Crystal & Space group & Functional & Average QTAIM charge of Ba [e] & Average QTAIM charge of Pt [e] & Average QTAIM charge of In [e] & Average QTAIM charge of Sn [e] \\
\hline
Ba2Pt2In3Sn & Cm & r2SCAN & 1.25 & -1.40 & 0.09 & 0.01 \\